Calculated properties

| formula | space group | functional | result |
|---|---|---|---|
| Rh2Y6Te3S | #12 | r2SCAN+rVV10 | C11 116 GPa; C12 44.6 GPa; C13 51.3 GPa; C22 117 GPa; C23 51.6 GPa; C33 120 GPa |
| Mn2Ni | Pnma | r²SCAN | C44 67.6 GPa; C55 28.9 GPa; C66 79.8 GPa |
| hollandite Ir4KO8 | #87 | r²SCAN | C11 170 GPa; C12 128 GPa; C13 96.5 GPa; C33 430 GPa; C44 59.5 GPa; C66 26.6 GPa |
| Sn6NiY2 | #65 | r²SCAN | C11 139 GPa; C12 35.8 GPa; C13 57.1 GPa; C22 109 GPa; C23 36.3 GPa; C33 123 GPa |
| LaSr4Se5 | #139 | r2SCAN+rVV10 | C11 93.8 GPa; C12 49.5 GPa; C13 15.0 GPa; C33 122 GPa; C44 22.8 GPa; C66 56.8 GPa |
| FeCu2F6 | #14 | r2SCAN+U | C11 86.4 GPa; C12 31.1 GPa; C13 43.5 GPa; C22 50.3 GPa; C23 51.2 GPa; C33 160 GPa |
| ZnCuY2 | #123 | r²SCAN | C11 111 GPa; C12 48.4 GPa; C13 51.3 GPa; C33 101 GPa; C44 39.9 GPa; C66 41.4 GPa |
| C16H22La2O14P4 | #2 | r2SCAN+rVV10 | C11 52.3 GPa; C12 23.9 GPa; C13 24.0 GPa; C22 58.6 GPa; C23 25.1 GPa; C33 62.5 GPa |
| Sn3SrS4 | #6 | r2SCAN+rVV10 | C11 58.1 GPa; C12 40.3 GPa; C13 18.1 GPa; C22 86.7 GPa; C23 19.5 GPa; C33 84.0 GPa |
| HfTaNiP | P21/m | r²SCAN | C11 361 GPa; C12 153 GPa; C13 130 GPa; C22 348 GPa; C23 151 GPa; C33 311 GPa |
| Bi2In2PtSe2 | #12 | r2SCAN+rVV10 | C11 96.0 GPa; C12 42.3 GPa; C13 43.2 GPa; C22 81.2 GPa; C23 33.5 GPa; C33 106 GPa |
| Sn3SrSe4 | #6 | r2SCAN+rVV10 | C44 14.1 GPa; C55 12.2 GPa; C66 42.9 GPa; C15 4.6 GPa; C25 -1.0 GPa; C35 7.4 GPa |
| CrRbP2Se5S2 | #5 | r2SCAN+rVV10 | C44 2.8 GPa; C55 9.4 GPa; C66 20.1 GPa; C15 4.5 GPa; C25 -2.1 GPa; C35 1.4 GPa |
| C2H4LiNaO5 | P-1 | r2SCAN+rVV10 | C45 -1.7 GPa; C46 1.5 GPa; C56 0.4 GPa |
| SrH4S3O12 | #2 | r2SCAN+rVV10 | C24 -0.2 GPa; C25 0.7 GPa; C26 4.9 GPa; C34 1.0 GPa; C35 2.0 GPa; C36 -4.7 GPa |
| stannite SnCdCu2S4 | - | r²SCAN | C11 92.9 GPa; C12 63.7 GPa; C13 60.9 GPa; C33 90.6 GPa; C44 34.4 GPa; C66 40.1 GPa |
| Zn2Mg2CsP3 | #47 | r²SCAN | C44 13.6 GPa; C55 19.2 GPa; C66 32.5 GPa |
| C18H16Cl2N4O2S2 | P-1 | r2SCAN+rVV10 | C45 -1.0 GPa; C46 -1.5 GPa; C56 2.7 GPa |
| Ir6FeV | #123 | r²SCAN | C11 512 GPa; C12 235 GPa; C13 232 GPa; C33 504 GPa; C44 237 GPa; C66 255 GPa |
| Zn3Mg2Ba2 | #12 | r²SCAN | C11 49.7 GPa; C12 22.0 GPa; C13 13.3 GPa; C22 64.6 GPa; C23 16.3 GPa; C33 36.4 GPa |
| RuY3 | #63 | r²SCAN | C44 17.8 GPa; C55 33.8 GPa; C66 29.3 GPa |
| Hf2O9P2 | #64 | r²SCAN | C44 62.5 GPa; C55 62.2 GPa; C66 45.6 GPa |
| Ba2SbI | R-3m | r2SCAN+rVV10 | C11 45.2 GPa; C12 14.1 GPa; C13 16.9 GPa; C33 29.5 GPa; C44 17.4 GPa; C14 6.2 GPa |
| NaZnF3 | Pnma | r²SCAN | C44 28.9 GPa; C55 37.4 GPa; C66 36.9 GPa |